Computed values

The (001) surface of La3Al in I4/mmm was studied in DFT (PBEsol), where its surface energy γ equals 0.91 J m⁻².

Within r2SCAN meta-GGA, a neutral Mg vacancy in Mg7VO8 in Fm-3m is found to have a total magnetic moment change ΔM upon vacancy formation of 0.02 μB.

Within r2SCAN meta-GGA, NiRh3O8 in P2 is found to have a net magnetization of 0.25 μ_B/atom.

Within r2SCAN+U, monoclinic K3ZnW2O9 in P2_1/c, No. 14 is found to have a maximum on-site magnetic moment of 0.78 μB, a magnetic polarization J of 0.00 T and a FM stabilisation energy against the most favourable competing order of -5 meV per magnetic atom.